When NbAu2(001) in I4/mmm, no. 139 (film thickness 12.1 Å) is calculated with rVV10+SOC, the γ_surf is 1.33 J/m^2.